Computed values

Ta(110) on C-ended Ti3AlC(111) (antiperovskite structure); r²SCAN+rVV10; work of separation W_sep 5.41 J m-2; min(W_sep, 2γ_metal) 5.41 J m-2; contact angle 26.9 degrees; interlayer distance at the interface 1.23 angstrom
BeS (111)A grown on CrI3 (0001), lattice match 2; r²SCAN+rVV10; work of separation W_sep 0.279 J m-2; shortest nearest-neighbour distance across the interface 3.56 angstrom; interfacial dipole 0.194 eV
Sb (0001) grown on MgO (100); r²SCAN+rVV10 (remark: this method failed a lab check: work of separation); work of separation W_sep 0.323 J m-2
A15 W (110) grown on SiB3 (010); r²SCAN+rVV10 (remark: this method failed a lab check: work of separation); work of separation W_sep 4.76 J m-2
P63/mmc Mg(0001) on Pm-3m SrHg(111); r²SCAN+rVV10; work of separation W_sep 1.24 J m-2; shortest nearest-neighbour distance across the interface 2.78 angstrom; contact potential difference V_CPD 0.799 eV
Sb (0001)/TaN-terminated ε-TaN-structured TaN (0001); r²SCAN+rVV10; work of separation W_sep 0.670 J m-2; min(W_sep, 2γ_metal) 0.601 J m-2; contact angle 0 degrees; interlayer distance at the interface 2.77 angstrom
AgScO2 (11-20) grown on TiO2 (100) (P4_2/mnm), lattice match 3; r²SCAN+rVV10; work of separation W_sep 1.04 J m-2; shortest nearest-neighbour distance across the interface 1.92 angstrom; interfacial dipole -1.70 eV
Ni3Sn4 (001) grown on NdGa2 (10-12); r²SCAN+rVV10; work of separation W_sep 2.01 J m-2; shortest nearest-neighbour distance across the interface 2.49 angstrom; contact potential difference V_CPD 1.64 eV